Simulation summary

At the r2SCAN+rVV10 level, Sc2SnO5 (#194) shows a volume of 14 Å³ per atom.

At the GGA-PBEsol level, NbCr2C2(01-13) surface (#164) (spin-unpolarized) shows a work function of 4.1 eV.